[WC] Ce2BiO2 in I4/mmm: near-Fermi-level density of states (DOS, window half-width ≈ 0.2 eV) = 3.230 states/eV per atom, spin polarization ratio near the Fermi energy = 90.50 %, maximum atom-resolved spin moment = 0.512 μB
[HSE06] Sb2Al2N3P in P3m1: near-Fermi-level density of states (DOS, window half-width ≈ 0.2 eV) = 0.297 states/eV per atom
[PBEsol] Ga3BNSb3 in Amm2, with the lattice vectors of Ga3BNAs3: near-Fermi-level density of states (DOS, window half-width ≈ 0.2 eV) = 0.161 states/eV per atom
[r²SCAN] Ca2RhLiN in P4/mmm: near-Fermi-level density of states (DOS, window half-width ≈ 0.2 eV) = 0.487 states/eV per atom, free-carrier plasma energy averaged over all directions = 4.057 eV, intraband plasma frequency ωp (E ∥ ab) = 2.519 eV, intraband plasma frequency ωp (E ∥ c) = 6.058 eV, directionally averaged resistivity–mean free path product = 15.38 10⁻¹⁶ Ω m², bulk resistivity × MFP, basal plane = 35.76 10⁻¹⁶ Ω m²
[r²SCAN] CaYB4 in P6/mmm, with the lattice vectors of CaScB4: near-Fermi-level density of states (DOS, window half-width ≈ 0.2 eV) = 0.232 states/eV per atom, free-carrier plasma energy averaged over all directions = 3.887 eV, intraband plasma frequency ωp (E ∥ ab) = 4.639 eV, intraband plasma frequency ωp (E ∥ c) = 1.509 eV, directionally averaged resistivity–mean free path product = 18.35 10⁻¹⁶ Ω m², bulk resistivity × MFP, basal plane = 12.96 10⁻¹⁶ Ω m²
[HISS] NiFe5 in P2/m: near-Fermi-level density of states (DOS, window half-width ≈ 0.2 eV) = 0.241 states/eV per atom, spin polarization ratio near the Fermi energy = -18.27 %, maximum atom-resolved spin moment = 3.260 μB
[r²SCAN] AgCu2Al in Pmm2: near-Fermi-level density of states (DOS, window half-width ≈ 0.2 eV) = 0.256 states/eV per atom, average vF = 11.11 10⁵ m/s, free-carrier plasma energy averaged over all directions = 8.274 eV, directionally averaged resistivity–mean free path product = 8.476 10⁻¹⁶ Ω m²
[mTASK] Zr2VFe3 in R-3m (remark: doubtful): near-Fermi-level density of states (DOS, window half-width ≈ 0.2 eV) = 0.678 states/eV per atom, spin polarization ratio near the Fermi energy = 11.27 %, maximum atom-resolved spin moment = 2.767 μB
[r²SCAN] Pd2B in Pnnm, -3.6% biaxial strain parallel to (100), zero out-of-plane strain: near-Fermi-level density of states (DOS, window half-width ≈ 0.2 eV) = 0.232 states/eV per atom, strain energy Es = 44.83 meV/atom, mean in-plane stress σ∥ (positive = tensile) = -17.23 GPa
[r²SCAN+rVV10] kesterite-type Cu2NiGeS4: near-Fermi-level density of states (DOS, window half-width ≈ 0.2 eV) = 0.744 states/eV per atom
[HSE06+D3(BJ)] Zr2Se3Te in P3m1: near-Fermi-level density of states (DOS, window half-width ≈ 0.2 eV) = 0.130 states/eV per atom, Hill-averaged shear modulus GH = 30.22 GPa, E_Hill = 72.54 GPa, elastic modulus C11 = 108.4 GPa, elastic modulus C12 = 20.65 GPa, elastic modulus C13 = 13.45 GPa
[LDA] CsCl-type VRu: near-Fermi-level density of states (DOS, window half-width ≈ 0.2 eV) = 1.569 states/eV per atom, average vF = 3.179 10⁵ m/s